Simulation summary

SnF4(001) with a FeCo(110) overlayer | r2SCAN+rVV10 (remark: this method failed a lab check: work of separation) | ideal work of separation 0.746 J/m^2
NiSb2(110) with a TaS2(0001) overlayer, lattice match 2 | r2SCAN+rVV10 | ideal work of separation 0.904 J/m^2 | shortest nearest-neighbour distance across the interface 2.31 Å | Φ(TaS2) − Φ(NiSb2) 1.35 eV
ferroelectric orthorhombic ZrO2(100) with a SrO(100) overlayer | r2SCAN+rVV10 | ideal work of separation 1.31 J/m^2 | shortest nearest-neighbour distance across the interface 2.18 Å | interfacial dipole energy -3.01 eV
Na4OI2(001) with a RbCl(100) overlayer, lattice match 2 | r2SCAN+rVV10 | ideal work of separation 0.153 J/m^2 | shortest nearest-neighbour distance across the interface 3.06 Å | interfacial dipole energy -0.155 eV
Pm-3m TmAu(110) on Fd-3m ZnCr2O4(110) | r2SCAN+rVV10 (remark: this method failed a lab check: work of separation) | ideal work of separation 3.25 J/m^2
tetragonal BaTiO3(100) with a ScSb(100) overlayer | r2SCAN+rVV10 (remark: this method failed a lab check: work of separation) | ideal work of separation 1.67 J/m^2
CaSnF6(01-12) with a 4H SiC(10-10) overlayer | r2SCAN+rVV10 | ideal work of separation 0.498 J/m^2 | shortest nearest-neighbour distance across the interface 1.73 Å | interfacial dipole energy 0.849 eV
Fm-3m Rh(100) on P-4m2 InGaAs2(001) [zincblende (100)] | r2SCAN+rVV10 (remark: this method failed a lab check: work of separation) | ideal work of separation 3.06 J/m^2
HfO2(010) (Pbca) with a ZnPdF6(01-12) overlayer | r2SCAN+rVV10 | ideal work of separation 1.58 J/m^2 | shortest nearest-neighbour distance across the interface 1.93 Å | interfacial dipole energy 0.967 eV
NiTiO3(0001) with an In(101) overlayer | r2SCAN+rVV10 (remark: this method failed a lab check: work of separation) | ideal work of separation 1.06 J/m^2
TiN(001) on Sr-ended SrHfO3(101) (orthorhombic perovskite structure) | r2SCAN+rVV10 (remark: this method failed a lab check: a work of adhesion's change between two substrates) | ideal work of separation 1.03 J/m^2 | adhesion work (no more than twice the surface energy of the metal) 1.03 J/m^2 | θc 115 deg
MgAl2O4(111) with a V2AlC(0001) overlayer | r2SCAN+rVV10 (remark: this method failed a lab check: work of separation) | ideal work of separation 2.86 J/m^2
Hf(0001)/scheelite-structured LiYF4(112) interface | r2SCAN+rVV10 (remark: this method failed a lab check: a work of adhesion's change between two substrates) | ideal work of separation 0.910 J/m^2 | adhesion work (no more than twice the surface energy of the metal) 0.911 J/m^2 | θc 125 deg
BaMg2Bi2(10-11) with a RbBr(100) overlayer | r2SCAN+rVV10 | ideal work of separation 0.384 J/m^2 | shortest nearest-neighbour distance across the interface 2.84 Å | interfacial dipole energy -1.51 eV
InN(0001)A with a SrF2(111) overlayer | r2SCAN+rVV10 | ideal work of separation 0.758 J/m^2 | shortest nearest-neighbour distance across the interface 2.18 Å
Sc2O3(100) with a NaH(100) overlayer | r2SCAN+rVV10 | ideal work of separation 1.19 J/m^2 | shortest nearest-neighbour distance across the interface 1.98 Å | interfacial dipole energy -0.404 eV